1. an O vacancy with added F near the interface of amorphous SiO2 on amorphous InGaZnO4 (model 2), 2.3 Å into the amorphous InGaZnO4 from interface 1: HSE (remark: one site in one model; the defect moves or rebonds away from this site; an unsure charge correction; a lower structure may be missing; not checked against measurements) F dissociation energy to interstitial F 7.0 Å into a-InGaZnO4, E_F at the VBM of a-InGaZnO4 -2.72 eV, energy to release F to an interstitial site 7.0 Å into amorphous InGaZnO4, Fermi level at mid-gap of amorphous InGaZnO4 0.36 eV, binding energy of F relative to interstitial F at 7.0 Å into the amorphous InGaZnO4, positive for bound, E_F at the a-InGaZnO4 CBM 0.36 eV